DFT results

At the transition-state theory on r2SCAN+rVV10 level, the reaction [C5H7O2]* + MoO2Cl2 → Cl* + [C5H7O2]MoO2Cl* at a full inhibitor layer of acetylacetone (enol) (bound by Hacac + OH* → C5H7O2* + H2O; 0.7 per nm²) on methylated a-SiO2 slab modeling SiOCH, bearing 2.8 Si-CH3 groups and 1.4 OH groups per nm² (1.45 nm² supercell, gas pressure 10 Pa) (remark: not checked against measurements; from a constrained structure, not a true saddle; one patch of a glass that a learned potential made; the slab may have a lower form; with estimated vibrations) shows a log10 of the prefactor of the reaction from the adsorbed state in s⁻¹ (400 °C) of 12.4 and a log10 of the rate constant of the reaction from the adsorbed state in s⁻¹ (400 °C) of -3.0. According to transition-state theory on r2SCAN+rVV10, the reaction Hf(NMe2)4 → Hf(NMe2)3* + NMe2* (Hf(NMe2)4 = tetrakis(dimethylamido)hafnium) at a full inhibitor layer of (dimethylamino)trimethylsilane (bound by SiMe3(NMe2) → SiC5H14N* + ½ H2; 2.0 per nm²) on bare W(110) (1.48 nm² cell, gas at 10 Pa) (remark: not checked against measurements; an unconfirmed saddle; other bonds change too; the inhibitors move aside, over an unknown barrier; with estimated vibrations) has a log10 of the prefactor of the reaction from the adsorbed state in s⁻¹ (250 °C) of 8.2 and a log10 of the rate constant of the reaction from the adsorbed state in s⁻¹ (250 °C) of -6.2. According to transition-state theory on r2SCAN+rVV10, the reaction [CHO2]* + Ru(EtCp)2 → EtCp* + [CHO2]Ru(EtCp)* (Ru(EtCp)2 = bis(ethylcyclopentadienyl)ruthenium) at a full inhibitor layer of HCOOH (bound by HCOOH → CHO2* + ½ H2; 7.6 per nm²) on clean (0001) surface of ruthenium (1.57 nm² supercell, gas pressure 10 Pa) (remark: not checked against measurements; from a constrained structure, not a true saddle; its electronic state is in doubt; with estimated vibrations) has a log10 of the prefactor of the reaction from the adsorbed state in s⁻¹ (250 °C) of 12.8 and a log10 of the rate constant of the reaction from the adsorbed state in s⁻¹ (250 °C) of -32.4. At the transition-state theory on r2SCAN+rVV10 level, the reaction [C4H12NSi]* + Mo(CO)6 → [C4H12NSi]Mo(CO)5* + CO at a full inhibitor layer of bis(dimethylamino)dimethylsilane (bound by SiMe2(NMe2)2 + H* → SiC4H12N* + C2H7N; 1.8 per nm²), less one molecule per cell, on amorphous Al2O3 with 7.2 OH/nm² (1.11 nm² supercell, gas pressure 10 Pa) (remark: not checked against measurements; one patch of a glass that a learned potential made; the slab has a lower form; with estimated vibrations) shows a log10 of the prefactor of the reaction from the adsorbed state in s⁻¹ (250 °C) of 12.1 and a log10 of the rate constant of the reaction from the adsorbed state in s⁻¹ (250 °C) of -3.2. According to transition-state theory on r2SCAN+rVV10, the reaction ethanedithiol → C2H5S2* + H* (by S-H scission, with the H going to the surface's N; ethanedithiol = 1,2-ethanedithiol) on bare TiN(100) surface (1.16 nm² supercell, gas pressure 10 Pa) (remark: this method missed its lab check on sticking probabilities; its electronic state is in doubt) has a log10 of the prefactor of the reaction from the adsorbed state in s⁻¹ (250 °C) of 12.5 and a log10 of the rate constant of the reaction from the adsorbed state in s⁻¹ (250 °C) of 11.8. At the transition-state theory on r2SCAN+rVV10 level, the reaction N-[C6H12BO2]* + MoO2Cl2 → N-MoOCl2(O[C6H12BO2])* at a full inhibitor layer of pinacolborane (bound by HBpin + H* → BC6H12O2* + H2; 1.7 per nm²), less one molecule per cell, on amorphous Si3N4 with 4.3×10¹⁴ cm⁻² NH2 and 4.3×10¹⁴ cm⁻² NH (1.16 nm² supercell, gas pressure 10 Pa) (remark: not checked against measurements; its edge-sharing tetrahedra may be unusually reactive; one patch of a glass that a learned potential made; the slab has a lower form; with estimated vibrations) shows a log10 of the prefactor of the reaction from the adsorbed state in s⁻¹ (400 °C) of 13.2 and a log10 of the rate constant of the reaction from the adsorbed state in s⁻¹ (400 °C) of -3.5.